First-principles data

r2SCAN+rVV10 predicts that trigonal KLiNpBr6 (space group P-31c) has a magnetic moment per atom of 0.00 μ_B/atom.
r2SCAN+U gives monoclinic NaPuO(PO4) (space group C2/c) a magnetic moment per atom of 0.50 μ_B/atom.
r2SCAN meta-GGA predicts that monoclinic Zr4CoNiSb2 (space group Pm) has a magnetic moment per atom of 0.00 μ_B/atom.
r2SCAN+rVV10 gives C10H12CoNO7P (space group P-1) a magnetic moment per atom of 0.00 μ_B/atom.
r2SCAN meta-GGA predicts that tetragonal Ti2AlSn (space group P4/mmm) has a magnetic moment per atom of 0.00 μ_B/atom.
r2SCAN meta-GGA gives tetragonal NaPu(SO4)2 (space group I-4) a magnetic moment per atom of 0.42 μ_B/atom.
r2SCAN+U+rVV10 gives trigonal SrAgMnCl6 (space group P-31c) a magnetic moment per atom of 0.44 μ_B/atom.
r2SCAN+U predicts that tetragonal AgCuPtF6 (space group P4_2nm) has a magnetic moment per atom of 0.00 μ_B/atom.
r2SCAN meta-GGA gives antiperovskite Ce3InC a magnetic moment per atom of 0.51 μ_B/atom.
r2SCAN meta-GGA predicts that monoclinic VSbO4 (vanadium antimonate) (space group P2_1/c) has a magnetic moment per atom of 0.00 μ_B/atom.
r2SCAN meta-GGA gives tetragonal Mn3GeC (space group I4/mcm) a magnetic moment per atom of 0.21 μ_B/atom.
r2SCAN meta-GGA predicts that BaFeN2 (space group Cmce) has a magnetic moment per atom of 0.00 μ_B/atom.
r2SCAN meta-GGA predicts that triclinic ScMn11B (space group P1) has a magnetic moment per atom of 0.00 μ_B/atom.
r2SCAN meta-GGA predicts that Ca3Fe2Ni4 (space group C2/m) has a magnetic moment per atom of 0.00 μ_B/atom.
r2SCAN meta-GGA gives tetragonal CoNi5Pt2 (space group I4/mmm) a magnetic moment per atom of 0.79 μ_B/atom.
r2SCAN meta-GGA predicts that monoclinic Mn6Ga5 (space group C2/m) has a magnetic moment per atom of 0.56 μ_B/atom.
r2SCAN+rVV10 predicts that monoclinic Rb3Ce2AcS6 (space group C2/m) has a magnetic moment per atom of 0.00 μ_B/atom.
r2SCAN meta-GGA gives trigonal HfNb3Zn8 (space group P3m1) a magnetic moment per atom of 0.00 μ_B/atom.
r2SCAN+U predicts that triclinic La3Np2O10 (space group P-1) has a magnetic moment per atom of 0.20 μ_B/atom.
r2SCAN+rVV10 predicts that Rb3Ce2PuTe6 (space group C2/m) has a magnetic moment per atom of 0.25 μ_B/atom.
r2SCAN meta-GGA gives triclinic HgRu(SO4)2 (space group P-1) a magnetic moment per atom of 0.00 μ_B/atom.
r2SCAN meta-GGA gives orthorhombic Ti3Nb2Rh (space group Cmmm) a magnetic moment per atom of 0.00 μ_B/atom.
r2SCAN meta-GGA gives AuCu3-type YbPd3 a magnetic moment per atom of 0.00 μ_B/atom.
r2SCAN+U gives monoclinic Na3InCr2O6 (space group C2/m) a magnetic moment per atom of 0.50 μ_B/atom.